Simulation summary

According to r2SCAN+rVV10 shifted to the HSE06 gap, triclinic C18H10CrO5 in No. 2 has an onset of direct absorption at 1 per μm of 2.89 eV, a theoretical onset above band gap of 0.03 eV, an onset of direct absorption at 10 per μm of 2.94 eV, a direct absorption at 589 nm of 0.00 per μm and an efficiency of an ideal solar cell 0.5 μm thick by direct absorption of 5.5 %.
At the r2SCAN+rVV10 shifted to the HSE06 gap level, trigonal SrCs3Ge2Cl9 in No. 164 shows an onset of direct absorption at 1 per μm of 3.37 eV, a theoretical onset above band gap of 0.09 eV, an onset of direct absorption at 10 per μm of 3.65 eV, a direct absorption at 589 nm of 0.00 per μm and an efficiency of an ideal solar cell 0.5 μm thick by direct absorption of 1.9 %.